{"formula": "Ti(HN(CH3)2)(N(CH3)2)(NH) adsorbed on N/Ti-terminated TiN(100)", "xc": "rev-vdW-DF2", "nearest-neighbour Ti_ads–N_surf distance [Å]": 1.97, "d_min(Ti_ads-Ti_surf) [Å]": 2.83, "nearest-neighbour N_ads–Ti_surf distance [Å]": 2.16, "maximum Ti-N bond length within the adsorbate [Å]": 2.25, "maximum C-N bond length within the adsorbate [Å]": 1.48}